Calculated properties

* CsRbCu4As2 (Pmm2): DFT (PBEsol) D(E) averaged from about 0.2 eV below to about 0.2 eV above E$_{F}$ 0.144 states/eV per atom
* D019 Ir$_{3}$Mo, +1.5% axial strain in the [1-100] direction: WC D(E) averaged from about 0.2 eV below to about 0.2 eV above E$_{F}$ 0.610 states/eV per atom
* TiHf2TaSi4 (Pmmm), -1.5% uniaxial strain along [100]: DFT (PBEsol) D(E) averaged from about 0.2 eV below to about 0.2 eV above E$_{F}$ 0.509 states/eV per atom, E$_{strained}$ − E$_{unstrained}$ 1.870 meV/atom, tension-positive uniaxial stress -2.444 GPa
* Mo$_{3}$Rh (Pm-3n), +1.5% biaxial strain parallel to (110): hybrid DFT (HSE06) D(E) averaged from about 0.2 eV below to about 0.2 eV above E$_{F}$ 0.780 states/eV per atom
* Co$_{4}$Pd (R-3m), without spin polarization: DFT (r2SCAN) D(E) averaged from about 0.2 eV below to about 0.2 eV above E$_{F}$ 2.160 states/eV per atom
* LaY2B6 (R-3m), +3% biaxial strain in the (0001) plane, other dimensions held: HSEsol D(E) averaged from about 0.2 eV below to about 0.2 eV above E$_{F}$ 0.339 states/eV per atom
* C40 TiSi2 (P6222), -1% biaxial strain in the (10-10) plane: MS-B86bl D(E) averaged from about 0.2 eV below to about 0.2 eV above E$_{F}$ 0.376 states/eV per atom
* Cu4LiAl (C2/m), +2% uniaxial strain along [001], other dimensions held: DFT (r2SCAN) D(E) averaged from about 0.2 eV below to about 0.2 eV above E$_{F}$ 0.281 states/eV per atom, E$_{strained}$ − E$_{unstrained}$ 2.704 meV/atom, tension-positive uniaxial stress 3.513 GPa
* CHf$_{2}$Se MAX phase, +1.6% biaxial strain parallel to (0001): MGGAC D(E) averaged from about 0.2 eV below to about 0.2 eV above E$_{F}$ 0.172 states/eV per atom
* Ir$_{4}$Pd$_{5}$ (I4/mmm): DFT (r2SCAN) D(E) averaged from about 0.2 eV below to about 0.2 eV above E$_{F}$ 1.122 states/eV per atom
* SSe$_{2}$SnZn$_{2}$ (Imm2): LAK D(E) averaged from about 0.2 eV below to about 0.2 eV above E$_{F}$ 0.164 states/eV per atom
* AgCu$_{2}$Sn$_{4}$ (C2/m): hybrid DFT (HSE06) D(E) averaged from about 0.2 eV below to about 0.2 eV above E$_{F}$ 0.349 states/eV per atom, VRH shear modulus G 20.92 GPa, isotropic Young's modulus in the Voigt–Reuss–Hill (VRH) scheme 57.02 GPa, Poisson's ratio (Voigt–Reuss–Hill average) 0.363, polycrystalline longitudinal sound velocity 3.506 km/s, isotropic aggregate V$_{S}$ 1.626 km/s